Simulation summary

Task: estimate the GGA-PBE result for TaCuIrCo (Pmmm, no. 47).
Answer: mean atomic volume 13.6 Å^3/atom

Task: estimate the GGA-PBEsol result for Y2SiWO8 (I-4).
Answer: mean atomic volume 11.5 Å^3/atom